Calculated properties

Crystal  Space group  System  Method  Remark  Result
Mn<sub>2</sub>AuZn  P4/mmm  +2% strain applied along the [110] axis  SevenNet-l3i5 (machine-learned potential)  doubtful: it relaxed to a cell whose proportions differ from the given one's by over 8%  strain-induced change in total energy 1.948 meV atom⁻¹; uniaxial stress (tension positive) 2.008 GPa
ZrTi<sub>2</sub>GeO<sub>8</sub>  P2  +3% strain applied along the [010] axis  PET-OMat-S (machine-learned potential)  -  strain-induced change in total energy 4.922 meV atom⁻¹; uniaxial stress (tension positive) 4.394 GPa
Ge<sub>2</sub>Sb<sub>2</sub>Te<sub>5</sub> (GST225)  Cm  (001) biaxial strain, ε<sub>∥</sub> = +2%, ε<sub>⊥</sub> = 0  SevenNet-l3i5 (machine-learned potential)  -  strain-induced change in total energy 5.977 meV atom⁻¹; average in-plane stress (tensile positive) 1.400 GPa
CaGa<sub>4</sub>O<sub>7</sub>  C2/c  ε = -3% along [001], all other strain components zero  GFN1-xTB (tight binding)  -  strain-induced change in total energy 5.239 meV atom⁻¹; uniaxial stress (tension positive) -4.253 GPa
Fe2CoPtNi4  Pmm2  +4.5% uniaxial strain along [010]  EAM (force field)  -  strain-induced change in total energy 6.697 meV atom⁻¹; uniaxial stress (tension positive) 4.455 GPa
Si<sub>5</sub>C<sub>3</sub>Ge<sub>2</sub>  Imm2  +2% strain applied along the [001] axis  PET-MAD-S 1.6 (machine-learned potential)  -  strain-induced change in total energy 3.342 meV atom⁻¹; uniaxial stress (tension positive) 3.994 GPa
Pb6SeS5  C2/m  -0.75% biaxial strain in the (010) plane  DFT-LDA  -  strain-induced change in total energy 0.847 meV atom⁻¹; average in-plane stress (tensile positive) -0.802 GPa
SnF<sub>2</sub> (tin difluoride)  P4<sub>1</sub>2<sub>1</sub>2  (110) biaxial strain, ε<sub>∥</sub> = +2%, ε<sub>⊥</sub> = 0  CHGNet 0.3.0 (machine-learned potential)  -  strain-induced change in total energy 1.387 meV atom⁻¹; average in-plane stress (tensile positive) 0.452 GPa
MnCu<sub>2</sub>  Pnma  +4.5% strain applied along the [100] axis  SevenNet-0 (machine-learned potential)  doubtful: it relaxed to a cell whose proportions differ from the given one's by over 8%  strain-induced change in total energy 5.569 meV atom⁻¹; uniaxial stress (tension positive) 2.729 GPa
ordered In<sub>0.75</sub>Ga<sub>0.25</sub>N  Pm  -1% (001) biaxial strain  GGA-PBE  -  strain-induced change in total energy 2.179 meV atom⁻¹; average in-plane stress (tensile positive) -2.345 GPa
TiMoAlC  P-3m1  (0001) biaxial strain, ε<sub>∥</sub> = +3%, ε<sub>⊥</sub> = 0  PET-OMat-S (machine-learned potential)  -  strain-induced change in total energy 27.14 meV atom⁻¹; average in-plane stress (tensile positive) 10.02 GPa
ordered In<sub>0.75</sub>Ga<sub>0.25</sub>P<sub>0.5</sub>As<sub>0.5</sub>  Cm  -1% strain applied along the [010] axis  r²SCAN  -  strain-induced change in total energy 0.782 meV atom⁻¹; uniaxial stress (tension positive) -0.957 GPa
La<sub>2</sub>NP  R-3m  -1.5% (0001) biaxial strain  GGA-PBE  -  strain-induced change in total energy 5.514 meV atom⁻¹; average in-plane stress (tensile positive) -2.472 GPa
γ-tellurium(IV) oxide  -  +1.6% strain applied along the [100] axis  PET-OMAD-S+D3(BJ) (machine-learned potential)  doubtful: it relaxed to a cell whose proportions differ from the given one's by over 8%  strain-induced change in total energy 2.371 meV atom⁻¹; uniaxial stress (tension positive) 3.435 GPa
CuPt-ordered Ga2PAs  R3m  +0.75% biaxial strain in the (11-20) plane  PET-OMat-S (machine-learned potential)  -  strain-induced change in total energy 1.196 meV atom⁻¹; average in-plane stress (tensile positive) 1.113 GPa
HfTi<sub>2</sub>IrSi<sub>4</sub>  Pm  (001) biaxial strain, ε<sub>∥</sub> = +3%, ε<sub>⊥</sub> = 0  GGA-PBEsol  doubtful  strain-induced change in total energy 29.91 meV atom⁻¹